Simulation summary

La₈AgCu₂ in #12, (110)-oriented surface, 5.0 Å film; N12; electronic DOS in a window of about ±0.2 eV centered on the Fermi energy 2.301 states/eV per atom